At the PBEsol level, Ge₂Si(1 0 0) [C2] (8.3 Å film, hydrogen-capped) shows an electron affinity χ of 3.45 eV.
According to MS1, La₂AsSe(0 0 1) [I4₁/amd] (9.1 Å film) has a density of electronic states g(E) within roughly 0.2 eV on either side of the Fermi level of 0.413 states/eV per atom.
At the HSE06+D3 level, a two-dimensional crystal of C₂N₂H₅Cl [Cmc2₁] (2 layers) (remark: doubtful) shows an ionisation energy of 8.35 eV.
According to LMBJ, BaSrSn2N4 [I-4] has a theoretical band gap of 2.29 eV.
At the MACE-MPA-0 (machine-learned potential) level, Pb₄CdTe₃S₂ [Imm2] shows a formation energy of -0.41 eV atom⁻¹.
At the r²SCAN level, Ga substituting for Mn in Ca2MnSe3 [Cmcm] (1 in 6) shows a lattice constant a of 4.107 angstrom, a unit-cell edge length b of 13.34 angstrom, a c-axis lattice parameter of 11.30 angstrom, an average distance from the dopant site to its 4 nearest neighbors of 2.527 angstrom and a volume change per atom of -0.262 %.
According to r²SCAN, a Nb_Ta center (15-fold site) in mu-phase Ta₇Ni₆ (1 in 28) has a ΔE_sub of 0.10 eV.
At the r2SCAN+D3(BJ) level, a S_O center (site 4 of 4) in Ba₃Sr₄O₇ [Immm] (1 in 14) shows a ΔE_sub of 1.71 eV.
At the BEEF-vdW level, CdHg₃Se₂Te₂(112̄0) [R3m] (8.9 Å film) (remark: doubtful: it includes the strain energy of another functional's geometry) shows an E_surf of 0.14 J m⁻².
According to PBEsol, a neutral V_Cr center in CrAg₃S₄ [I4̄2m] (32-atom cell) has a density of electronic states g(E) within roughly 0.4 eV on either side of the Fermi level of 0.537 states/eV per atom, a spin polarization near EF of 13.38 % and a highest spin moment of any atom of 0.712 Bohr magnetons.
According to HSE06, the (10-10) surface of ZrOsAs [P-62m] (17.0 Å film) has a density of electronic states g(E) within roughly 0.2 eV on either side of the Fermi level of 0.377 states/eV per atom.
At the r²SCAN level, Mo₁₀Si₅P [I422] shows a lattice constant a of 9.617 angstrom and a c-axis lattice parameter of 4.885 angstrom.
According to PBEsol, In substituting for Hg (site 1 of 2) in Hg2ZnTe3 [P3m1] (1 in 8) has a ΔE_sub of 0.17 eV.
According to r2SCAN+rVV10, CsBaIrH6 [F-43m] has a theoretical largest gap near EF of 3.061 eV and a theoretical occupied-unoccupied gap of 3.061 eV.
According to HSE06, CaTeO4 [P2/c] has a theoretical largest gap near EF of 3.985 eV and a theoretical occupied-unoccupied gap of 3.985 eV.
At the PBEsol level, CuBSTe [I212121] (remark: doubtful) shows a mean high-frequency relative permittivity of 11.10 and a mean long-wavelength refractive index of 3.332.
At the PBEsol level, RbAgHgSe₂ [I4̄m2] shows an atomic volume of 26.5 A^3/atom.
According to r²SCAN, a Si_P center (site 5 of 7) in Ga₂Al₅P₇ [R3m] (1 in 21) has a lattice constant a of 3.872 angstrom, a c-axis lattice parameter of 66.67 angstrom, an average distance from the dopant site to its 4 nearest neighbors of 2.426 angstrom and a volume change per atom of 0.654 %.
According to PBEsol, La₂Co₃RhPt₆ [C2/m] (remark: not the ground state) has a density of electronic states g(E) within roughly 0.4 eV on either side of the Fermi level of 1.097 states/eV per atom, a spin polarization near EF of -34.59 %, a Voigt–Reuss–Hill shear modulus of 72.01 GPa, a Young's modulus (Voigt–Reuss–Hill average) of 189.7 GPa, a highest spin moment of any atom of 1.594 Bohr magnetons and an enthalpy of mixing ΔH_mix from the Cmmm end members LaRh₂Pt₃ and LaCo₂Pt₃ of 10.65 meV atom⁻¹.
At the HSE06 level, the (10-10) surface of Ba2CuZn [P63/mmc] (11.6 Å film) (remark: doubtful: it includes the strain energy of another functional's geometry) shows an E_surf of 0.53 J m⁻².
At the HSEsol level, Ni₄Cu₃Al₇ [Amm2] shows a density of electronic states g(E) within roughly 0.4 eV on either side of the Fermi level of 0.196 states/eV per atom.
According to LDA, the (001) surface of LaBiO4 [C2/c] (4.1 Å film) (remark: doubtful: it includes the strain energy of another functional's geometry) has an E_surf of 0.75 J m⁻².
According to sX-LDA, a sheet of ZrPt2S2Se4 [Cm] (1 layer) (remark: doubtful) has an electron affinity χ of 4.98 eV.
According to optB86b-vdW, a neutral V_Al center (site 3 of 3) in WAl₃ [Pmm2] (32-atom cell, Al-rich) (remark: doubtful: it includes the strain energy of another functional's geometry) has a defect formation energy of 1.89 eV.
According to HSEsol, a neutral Nᵢ center in Ti₇TaC₄ [R3m] (24-atom cell) has a density of electronic states g(E) within roughly 0.4 eV on either side of the Fermi level of 0.348 states/eV per atom.
At the optB88-vdW level, the (001) surface of Li3Ba2NbN4 [C2/c] (19.1 Å film) (remark: doubtful: it includes the strain energy of another functional's geometry) shows an E_surf of 1.09 J m⁻².
According to r2SCAN+rVV10, the (10-10) surface of MgCN2 [R-3m] (6.6 Å film) has a WF of 4.74 eV.
At the HSE06 level, Ba₃Zn₂P₄(0 1 0) [C2/m] (6.5 Å film) (remark: doubtful: the cells may differ in a second way, such as a distortion that only some of them made, so their differences needn't come from the stated change) shows an ionisation energy of 2.88 eV.
At the SG4 level, a neutral Au_Ni center in NiAuCu₂Zn₄ [R3̄m] (32-atom cell) shows a density of electronic states g(E) within roughly 0.4 eV on either side of the Fermi level of 0.281 states/eV per atom.
According to SCAN, a neutral V_Ba center in Ba₂TiSnO₆ [Fm3̄m] (30-atom cell) (remark: doubtful) has a net magnetic moment of the simulation cell (spin only) of 1.992 Bohr magnetons.
According to PBEsol, ZrMoSi [Pnma] has a density of electronic states g(E) within roughly 0.4 eV on either side of the Fermi level of 0.472 states/eV per atom.
According to HSE06, a neutral Mo_V center (site 1 of 2) in V₂ReMoS₈ [Pmm2] (24-atom cell) has a density of electronic states g(E) within roughly 0.4 eV on either side of the Fermi level of 0.153 states/eV per atom.